Simulation summary

r²SCAN predicts that a dilute Pb solute in B20 CoSi (P213) has a heat of solution of Pb on Si's site of 3.70 eV, a heat of solution of Pb on Si's site at saturation of 3.70 eV and a change of volume by one atom of Pb on Si's site of 13.3 Å³.